First-principles data

formula, case, method, remark, result
gaseous Si(NH2)2, name: diamidosilicon, binary-encounter-Bethe (BEB) theory on G0W0 levels//ωB97X-D3(BJ), not checked against measurements, total electron-impact ionization cross section at 70 eV 9.29 Å²; total electron-impact ionization cross section at 100 eV 8.87 Å²; total electron-impact ionization cross section at 200 eV 6.88 Å²; total electron-impact ionization cross section at 500 eV 3.97 Å²; total electron-impact ionization cross section at 1000 eV 2.39 Å²
"initially bare α-Al2O3(0001), after replacing 10.2 O per nm² by S", "reaction O(surface) + 1/2 S2(g) → S(surface) + 1/2 O2(g), 1.37 nm² supercell", r²SCAN+rVV10, "not checked against measurements; a rebuilt layer, which a real surface needn't reach", mean reaction energy (from zero up to this coverage) 2.50 eV